* Y2Sc4InGaC2 (I4/mmm, No. 139): DFT-HSE06 heat of formation -0.75 eV per atom
* InGaBSb3 (Imm2, No. 44): DFT-r2SCAN heat of formation 0.14 eV per atom
* tau-manganese aluminum (P4/mmm, No. 123), iron incorporated on the aluminum sublattice, 1 in 16: MACE-MPA-0 (machine-learned potential) ΔE_sub 0.78 eV
* (100) InGa3Al2P6 surface (C2, No. 5), 11.7 Å film: DFT-HSE06 electron affinity 4.10 eV